Simulation summary

## BaMnAgAs2 [I-4m2]
DFT-r2SCAN results
density of states at the Fermi level: 0.26 per eV per atom